DFT results

Al5GaP5As (#25), +4.5% shear strain between [001] and [010]
functional: GLLB-SC
calculated lowest direct band-gap energy E_dir: 2.333 eV

ferrocene (C10H10Fe) (#14), at 3 GPa
functional: HSE06+D3
calculated lowest direct band-gap energy E_dir: 4.902 eV

Al5As4Sb (#82), +2.25% uniaxial strain along [001], other dimensions held
functional: DD-r2SCANH
calculated lowest direct band-gap energy E_dir: 2.456 eV

ZnO (#160)
functional: r²SCAN
calculated lowest direct band-gap energy E_dir: 1.184 eV
experiment: ZnO (wurtzite, P63mc): band gap = 3.37 eV